Calculated properties

Calculations on Co₈Ni₁₃B₆Sb₂ (No. 225) with r2SCAN meta-GGA yield a magnetic moment of 0.29 μ_B/atom.
Calculations on cadmium titanium oxide (CdTi₂O₅) (No. 63) with r2SCAN meta-GGA yield a magnetic moment of 0.00 μ_B/atom.
With r²SCAN+rVV10, we obtain for mercury beryllium telluride (HgBe₇Te₈) (No. 5) a magnetic moment of 0.00 μ_B/atom.
Calculations on sodium beryllium antimonide (NaBeSb) (No. 194) with r²SCAN+rVV10 yield a magnetic moment of 0.00 μ_B/atom.
Calculations on Fe₂Rh₃Al intermetallic (No. 164) with r2SCAN meta-GGA yield a magnetic moment of 1.49 μ_B/atom.
With r2SCAN meta-GGA, we obtain for K₂SiO₃ (No. 64) a magnetic moment of 0.00 μ_B/atom.
With r²SCAN+rVV10, we obtain for Li₃Pt₅ intermetallic (No. 187) a magnetic moment of 0.00 μ_B/atom.
With r²SCAN+rVV10, we obtain for yttrium oxide (Y₃O₄) (No. 164) (remark: the magnetic order is undecided) a magnetic moment of 0.14 μ_B/atom.